At the rev-vdW-DF2//r2SCAN+rVV10 level, hydroxylated (001)-oriented monoclinic HfO2 with 7.6 bridging OH nm⁻², plus 5.7 adsorbed HF nm⁻² (1.05 nm² surface cell) (remark: a rebuilt layer, which a real surface needn't reach) shows a shift of the vacuum level from the unmodified surface, relative to the potential deep in the slab of -0.29 eV.
According to rev-vdW-DF2, 6-atom Mo cluster on α-SiO2(101) (cristobalite) with a surface Cl density of 4.9 nm⁻² (most stable structure located, not reacted with the substrate) (remark: the same calculation in r2SCAN+rVV10 missed its lab check; rests on an intact structure that is metastable against reacting with the surface) has an E_b = [n E_adatom/slab − E_cluster/slab − (n − 1) E_slab]/n of 3.52 eV, a ΔE for detaching one adatom to infinite separation on the surface of 4.98 eV, an energy per atom relative to the bulk metal of 3.01 eV, a per-atom atomization energy of the supported cluster, to free atoms and the bare surface of 3.75 eV, an energy cost of dividing into two surface-bound clusters with 4 and 2 atoms of 4.32 eV and an energy cost of dividing into two surface-bound clusters with 3 and 3 atoms of 7.06 eV.
According to RPBE//r2SCAN+rVV10, the etch step CH3Cl(g) → CH3 (on 3 Re) + Cl (on 3 Re) (CH3Cl breaking its C-Cl bond) on bare Re(0001) (1.05 nm² cell) (remark: not checked against measurements; its electronic state is in doubt) has an E(TS) − E(adsorbed state) of 0.50 eV, a transition-state energy relative to the separated reactants of 0.55 eV, a reverse activation energy of 2.16 eV and an effective activation energy E_a,eff (largest uphill climb from any state to a later one) of 0.55 eV.
At the DFT-r2SCAN level, Mg on Zn's site next to interstitial O in InGaZnO4 (P2/m) (Ga and Zn ordered in rows, charge -2, atom: O with 1 Ga at 1.87 Å, 2 Zn at 1.96 to 2.16 Å, 1 Mg at 2.14 Å and 1 O at 2.39 Å, part of the defect) shows a QTAIM atomic charge of O in the ground state of -1.33 e.
At the HSE06-D3//r2SCAN+rVV10 level, MeOH adsorbed on Ge(100)-(2×1), with one Cl on each dimer atom (0.78 intact molecules per nm²) (remark: not checked against measurements) shows an adsorbate binding energy E_b (more negative = stronger binding) of -0.30 eV.
At the r2SCAN+rVV10 level, the reaction O-H* + MoCl5 → O-MoCl4* + HCl at a full inhibitor layer of (dimethylamino)trimethylsilane (bound by SiMe3(NMe2) + H* → SiC3H9* + C2H7N; 3.0 per nm²), less one molecule per cell, on hydroxylated m-ZrO2(-111) with 4.5 bridging OH/nm² (1.33 nm² supercell) (remark: not checked against measurements) shows a reaction energy from the separated reactants to the adsorbed products of -1.97 eV and a net reaction energy with reactants and products at infinite separation of -2.06 eV.
At the PBE0-D3(BJ)/SMD//B3LYP-D4 level, the aqueous HO2⁻ etch step that breaks the Ga-O bond of the Ga2O3 model cluster Ga(OH)2(H2O)-OGa(OH)2(H2O) but not the etchant's O-O bond (3 additional explicit waters, etchant concentration 1 mol L⁻¹, via initial coordination of the entering ligand to the metal, not the lowest route located) (remark: this method missed its lab check; the metal has fewer neighbors than in many solids, so may react far more easily than its film; the metal may hold too few waters; ωB97M-V's barriers on metals are below measured ones; forms with a further bridge, which can be much lower, were left out) shows a ΔG‡ at 25 °C (maximum rise in G from the reactants or any prior minimum) of 48.9 kJ mol⁻¹.
According to RPBE, a Si dangling bond (backed by three Si, a centre of the Pb family) near the interface of SiO2 on Si0.75Ge0.25(110) strained to Si (0.9 Å into the Si0.75Ge0.25 from interface 1, total charge 0, reaction: Si• + H2O → Si-OH + H) (remark: one path at one site in one model; the bonds that change differ from those named; the released atom ends up bonded, not free; not checked against measurements) has a reverse activation energy of 0.58 eV.
According to r2SCAN+rVV10//PBE0-D3(BJ), the gas-phase reaction Al(CH3CH(CH2)CH3)2(CH3) → Al(CH3CH(CH2)CH3)2 + CH3 (remark: not checked against measurements) has a ΔH_r(T = 298 K) of 321.3 kJ mol⁻¹.
At the HSE06-D3(BJ)//r2SCAN+rVV10 level, the etch step (*Si)GeBr3 → *SiBr + GeBr2(g) (GeBr2 leaving) on Si(111) whose top-layer Si atoms each carry one H (1.15 nm² surface cell) (remark: r2SCAN+rVV10 missed its lab check on barriers) shows a reaction barrier of 1.16 eV and a reverse barrier from the adsorbed products of 0.69 eV.
At the ωB97X-D3(BJ) level, the transition state of the gas-phase reaction HfCp2Cl2 + HOSiH2OSiH2OH → Hf(OSiH2OSiH2OH)CpCl2 + CpH (singlet path, step 2 of 2; path: direct proton transfer from the second OH; second reactant: a molecular model of a pair of neighbouring silanols; surface modeled: silica) shows a Hf–C distance (bond broken in the reaction) of 3.50 angstrom, a Mayer bond order of the reaction's scissile Hf–C bond of 0.16, a H-O distance (shorter bond that the reaction breaks) of 1.23 Å, a H-O Mayer bond order (shorter bond that the reaction breaks) of 0.41, a H-O distance (longer bond that the reaction breaks) of 2.64 Å and a H-O Mayer bond order (longer bond that the reaction breaks) of 0.00.
According to r2SCAN-D4//PBE0-D3(BJ), the gas-phase reaction Zr(iPr)4 → Zr(iPr)3 + iPr (remark: not checked against measurements) has a ΔH_diss(298 K) of the bond of 242.6 kJ mol⁻¹.
According to transition-state theory on CCSD(T)//PBE0-D3(BJ), the gas-phase reaction Co(MeCp)(CO)2 + H2 → CoH(CO)2 + MeCpH (remark: not checked against measurements; the saddle lies below the separated products; a ground state's spin is unsure; a large T1 diagnostic; the products need a change of spin; oxidative addition wasn't searched) has a log10 k_eff (s⁻¹) per molecule at 100 Pa co-reactant pressure and 200 °C of -19.9, a log10 k_eff (s⁻¹) per molecule at 100 Pa co-reactant pressure and 300 °C of -14.4 and a log10 k_eff (s⁻¹) per molecule at 100 Pa co-reactant pressure and 400 °C of -11.1.
According to r2SCAN molecular dynamics, a recoil event initiated on the silicon sublattice of SiC (P6_3mc, no. 186) (4H polytype, PKA on one of the inequivalent sites with 4 C nearest neighbors, 192-atom supercell at 0 K, recoil along [0.83 -1 0.17 -0.06], 51° from the direction to a bonded neighbor, impact parameter 0.6 Å with the C atom 3.6 Å ahead, single trajectory at a PKA energy of 51.4 eV) has an E_kin of the PKA at 415.77 fs of 0.04 eV.
At the PBEsol + transition-state theory with r2SCAN vibrations level, the Al adatom on Al/Ta-terminated D022 Al3Ta(112) (unreconstructed surface) (remark: the same calculation in r2SCAN missed its lab check on pure metals' adatoms; uses lower magnetic states in which it wasn't relaxed) shows a log10 of the defect diffusivity along [11-1] in cm²/s at 300 °C of -4.0, a lg(δD) for surface mass transport parallel to [11-1], δD in cm³/s, T = 100 °C, stoichiometric crystal of -20.9, a lg(δD) for surface mass transport parallel to [11-1], δD in cm³/s, T = 300 °C, stoichiometric crystal of -17.0 and a lg(δD) for surface mass transport parallel to [11-1], δD in cm³/s, T = 400 °C, stoichiometric crystal of -16.0.
According to DFT-r2SCAN, polar orthorhombic (Pca21) ZrO2 with Y on 6.25% of the cation sites and compensating vacancies on 1.56% of the O sites ((001) film at +2% biaxial strain, one quasi-random Zr30Y2O63 cell, single domain, axis 1 the long one and 3 along the polarization as counted from fluorite) (remark: not checked against measurements) has an elastic constant C44 of 74 GPa, an elastic constant C55 of 48 GPa and an elastic constant C66 of 82 GPa.
According to LAK on r2SCAN geometries, an O atom (bonded to 3 In and 1 Zn; 2.99 Å from the defect) at an O vacancy holding one H (charge -1; as H on metal; the missing O was bonded to 2 In, 1 Ga and 1 Zn; nearest metals Ga at 1.9 Å, Zn at 1.9 Å, In at 2.1 Å, In at 2.3 Å and In at 3.7 Å) in amorphous In-Ga-Zn oxide (In:Ga:Zn = 3:1:2) (remark: such values missed their lab check; a learned potential made the glass; metals trap two of the electrons, and in HSE06 such forms are almost never as stable as charge +1) has a ¹⁷O quadrupolar coupling constant C_Q of 1.90 MHz.
At the rev-vdW-DF2 level, the reaction Mo(N(CH3)2)3N* → Mo(N(CH3)2)2N* + N(CH3)2* on Mo/N-terminated β-Mo2N(001) (remark: this method puts whole depositions too far uphill) shows an energy change of the surface reaction, each species adsorbed on its own of -0.21 eV.
According to PBE0-D3(BJ), gaseous Ga(NEtMe) has a d(Ga-N), centre to ligand of 1.881 angstrom, a partial charge on the central Ga from IAO population analysis of 0.31 e and an atoms-in-molecules (AIM) charge of the central Ga atom of 0.57 e.
According to r2SCAN+rVV10 on rescaled rev-vdW-DF2 geometries, substitutional As on one Si site 0.5 Å below the Si-terminated (112) surface of tetragonal WSi2 (remark: the same calculation in rev-vdW-DF2 missed its lab check on pure metals) has an energy change on replacing one silicon atom with arsenic drawn from gaseous AsH3 less 3/2 H2, the removed atom going to solid silicon of -0.95 eV and an energy of the impurity at this site relative to the same kind of site 4.4 Å deep (negative means more stable here) of -1.10 eV.
According to rev-vdW-DF2//r2SCAN+rVV10, the reaction AlCl* + 2 F* → Al vacancy + AlF2Cl(g) at a top Al atom (originally bonded to 5 F) on alpha-AlF3 (01-12), 5-fold coordinated site (1.92 nm² surface cell) (remark: not checked against measurements; a state may be metastable) has a desorption energy (E_des) of the etch product of 4.03 eV.
At the r2SCAN+rVV10 level, Zr-doped anatase TiO2 (5 Zr replacing Ti per 8 f.u.) (space group P2, single quasi-random configuration, relaxed stress-free cell) (remark: not checked against measurements) shows a normalized projection of the VBM onto O atoms of 0.98, a normalised weight w_Ti at the conduction band edge of 0.79 and a normalised weight w_Zr at the conduction band edge of 0.18.
At the ωB97M-V//ωB97X-D3(BJ) level, gaseous RuI(CO)4 (name: tetracarbonyliodoruthenium) shows a ground-state multiplicity of 2.
According to ωB97M-V//ωB97X-D3(BJ), loss of Br⁻ from gaseous SiH2ClBr⁻ to give SiH2Cl (remark: not checked against measurements) has a dissociation energy at 0 K of 1.20 eV.